Calculated properties

According to DFT-r2SCAN, tetragonal Rh<sub>2</sub>MnMo [P4/mmm, No. 123] has a magnetic moment of 0.00 μB per atom.
At the DFT-r2SCAN level, CaRhH7 [Cm] shows a magnetic moment of 0.00 μB per atom.
At the DFT-r2SCAN level, Cs2AgBAs2 [C2/m] shows a magnetic moment of 0.00 μB per atom.
At the DFT-r2SCAN level, K3Ir4Sb4 [I-43m] shows a magnetic moment of 0.00 μB per atom.
At the DFT-r2SCAN level, trigonal Li<sub>2</sub>PoF<sub>6</sub> [P-31m, No. 162] shows a magnetic moment of 0.00 μB per atom.
According to DFT-HSE06, monoclinic SnGaSbO<sub>6</sub> [Cm, No. 8] has a magnetic moment of 0.00 μB per atom.
According to DFT-PBE, tetragonal Pb<sub>2</sub>Rh [I4/mmm, No. 139] has a magnetic moment of 0.00 μB per atom.
According to rev-vdW-DF2, InS [C2/m] has a magnetic moment of 0.00 μB per atom.
At the r2SCAN+rVV10 level, rhombohedral KHTe [R3m, No. 160] shows a magnetic moment of 0.00 μB per atom.
At the DFT-r2SCAN level, cubic Fe<sub>4</sub>HfP<sub>12</sub> [Im-3, No. 204] shows a magnetic moment of 0.00 μB per atom.
At the DFT-r2SCAN level, orthorhombic CuSc<sub>3</sub>C<sub>4</sub> [Immm, No. 71] shows a magnetic moment of 0.00 μB per atom.
At the DFT-r2SCAN level, tetragonal Al<sub>8</sub>Cu [I4/mmm, No. 139] shows a magnetic moment of 0.00 μB per atom.
According to r2SCAN+rVV10, cubic TiHg<sub>2</sub>CaCl<sub>6</sub> [Fm-3m, No. 225] has a magnetic moment of 0.00 μB per atom.
According to r2SCAN+rVV10, orthorhombic Cs<sub>2</sub>GeSbAs [Ima2, No. 46] has a magnetic moment of 0.00 μB per atom.
At the DFT-r2SCAN level, monoclinic SnHg<sub>3</sub>F<sub>6</sub> [C2/m, No. 12] shows a magnetic moment of 0.00 μB per atom.
At the r2SCAN+rVV10 level, Cd2As3I [C2/c] shows a magnetic moment of 0.00 μB per atom.
At the DFT-r2SCAN level, trigonal Mn<sub>2</sub>CaAs<sub>2</sub> [P-3m1, No. 164] shows a magnetic moment of 0.00 μB per atom.
According to DFT-PBEsol, rhombohedral TiCa<sub>2</sub>GeO<sub>6</sub> [R-3, No. 148] has a magnetic moment of 0.00 μB per atom.
At the DFT-r2SCAN level, orthorhombic perovskite TaNaO<sub>3</sub> [Pnma, No. 62] shows a magnetic moment of 0.00 μB per atom.
According to DFT-r2SCAN, LiMg2In2 [Cmmm] has a magnetic moment of 0.00 μB per atom.
At the DFT-r2SCAN level, cubic GaPt<sub>2</sub> [Fm-3m, No. 225] shows a magnetic moment of 0.00 μB per atom.
According to vdW-DF-cx, gamma-GaSe [R3m] has a magnetic moment of 0.00 μB per atom.
At the DFT-r2SCAN level, monoclinic Cr<sub>2</sub>GaCsO<sub>8</sub> [C2/m, No. 12] shows a magnetic moment of 0.00 μB per atom.
According to DFT-r2SCAN, sodium hexafluorobismuthate [Fm-3m] has a magnetic moment of 0.00 μB per atom.
According to DFT-r2SCAN, orthorhombic ScLiC<sub>2</sub> [Immm, No. 71] has a magnetic moment of 0.00 μB per atom.
According to r2SCAN+U, Li2CrF5 [C2/m] has a magnetic moment of 0.00 μB per atom.
At the r2SCAN+rVV10 level, monoclinic Ag<sub>3</sub>SBr<sub>3</sub>Cl [C2, No. 5] shows a magnetic moment of 0.00 μB per atom.
According to DFT-r2SCAN, Nd2Ti2O7 [P21/c] (remark: 4f moments left out) has a magnetic moment of 0.00 μB per atom.
According to r2SCAN+rVV10, Mg2Rh [I4/mmm] has a magnetic moment of 0.00 μB per atom.
According to DFT-r2SCAN, tetragonal ZnPd<sub>2</sub>H<sub>2</sub> [I4/mmm, No. 139] has a magnetic moment of 0.00 μB per atom.
At the DFT-r2SCAN level, trigonal Th<sub>2</sub>CH<sub>3</sub> [P-3m1, No. 164] shows a magnetic moment of 0.00 μB per atom.
At the r2SCAN+rVV10 level, rhombohedral CuAg<sub>7</sub>I<sub>5</sub>Br<sub>3</sub> [R3m, No. 160] shows a magnetic moment of 0.00 μB per atom.